DFT results

[DFT-r2SCAN] FeCuZn3 [P2_1/m, monoclinic]: average QTAIM charge of Fe = 0.12 e, average QTAIM charge of Cu = -0.23 e, average QTAIM charge of Zn = 0.04 e
[DFT-r2SCAN] CsY(SeO3)2 [Pa-3, cubic]: average QTAIM charge of Cs = 0.88 e, average QTAIM charge of Y = 2.33 e, average QTAIM charge of Se = 2.08 e, average QTAIM charge of O = -1.23 e
[DFT-r2SCAN] Mg2BiSe [R-3m, rhombohedral]: average QTAIM charge of Mg = 1.61 e, average QTAIM charge of Bi = -1.47 e, average QTAIM charge of Se = -1.76 e
[DFT-r2SCAN] Th2BeSiC [P2_1/m, monoclinic]: average QTAIM charge of Th = 1.75 e, average QTAIM charge of Be = 1.29 e, average QTAIM charge of Si = -2.34 e, average QTAIM charge of C = -2.44 e